DFT results

Co at the coincidence interface of Rh(111) with N-terminated TiN(111), one solute atom per 1.00 nm², matched at 16:13 surface cells, rotated by 13.9°, TiN strained by -0.4% and -0.4% | RPBE (remark: the same calculation in r2SCAN missed its lab check; an idealized interface, with no sites tried inside the TiN) | change in Griffith work of interfacial separation per solute atom (Rice-Wang, negative if embrittling), solute on the TiN fracture surface: -0.14 eV
Ru on the Ti site at the (011) twin boundary in C54 TiSi₂, 1 solute atom per 1.13 nm², axes chosen with a < b < c | DFT-r2SCAN (remark: not checked against measurements) | solute-induced change in the work of separation per solute atom in the Rice-Wang model, lowest-energy site on either fracture surface (negative = embrittling): -0.84 eV | Δ(2γ_int), solute at its most stable site on either fracture surface: -0.12 J/m^2 | solute segregation energy to the free surface of TiSi₂, substitutional bulk reference, most favourable site on either fracture surface (negative favours segregation): -0.75 eV
θ-CuAl₂ (101)[010] symmetric tilt grain boundary containing interstitial H, one segregated atom for every 0.92 nm² of boundary | RPBE (remark: not checked against measurements; a lower structure of the clean boundary exists) | solute-induced change in the work of separation per solute atom in the Rice-Wang model, lowest-energy site on either fracture surface (negative = embrittling): -0.59 eV
P solute atom at the [001] symmetric tilt Σ5 (210) grain boundary in face-centred cubic Cu, one segregated atom for every 0.86 nm² of boundary | DFT-r2SCAN (remark: only its sign was checked against measurements) | solute-induced change in the work of separation per solute atom in the Rice-Wang model, lowest-energy site on either fracture surface (negative = embrittling): -0.70 eV | Δ(2γ_int), solute at its most stable site on either fracture surface: -0.13 J/m^2
Ti at the coincidence interface of Ru(0001) with Ti(0001), one solute atom per 1.01 nm², matched at 16:13 surface cells, rotated by 13.9°, Ti strained by 2.2% and 2.2% | DFT-PBEsol (remark: the same calculation in r2SCAN missed its lab check; an idealized interface, with no sites tried inside the Ti; the conductor would break within itself first) | Rice-Wang strengthening energy per solute atom (positive = strengthening, negative = embrittling), solute remaining on the Ti surface: 2.13 eV
carbon at the coincidence-lattice interface between Ir(111) and the N-terminated (000-1) face of wurtzite-structure AlN, area per solute 0.77 nm², supercell with 4:3 surface cells, rotation angle 30°, in-plane strains in AlN of 1% and 1% | RPBE (remark: the same calculation in r2SCAN missed its lab check; an idealized interface, with no sites tried inside the AlN; includes a transfer of charge that parted faces wouldn't have) | change in Griffith work of interfacial separation per solute atom (Rice-Wang, negative if embrittling), solute on the AlN fracture surface: -2.22 eV
Cu on the Ni site at the Σ11 (113)[1-10] symmetric tilt grain boundary in fluorite NiSi₂, one segregated atom for every 0.72 nm² of boundary | DFT-PBEsol (remark: not checked against measurements) | solute-induced change in the work of separation per solute atom in the Rice-Wang model, lowest-energy site on either fracture surface (negative = embrittling): -0.67 eV
substitutional P on the Al site at the Σ3 (112)[1-10] symmetric tilt grain boundary of CsCl-type IrAl, one segregated atom for every 0.88 nm² of boundary | DFT-r2SCAN (remark: not checked against measurements) | solute-induced change in the work of separation per solute atom in the Rice-Wang model, lowest-energy site on either fracture surface (negative = embrittling): -2.46 eV | Δ(2γ_int), solute at its most stable site on either fracture surface: -0.45 J/m^2 | solute segregation energy to the free surface of IrAl, substitutional bulk reference, most favourable site on either fracture surface (negative favours segregation): -3.65 eV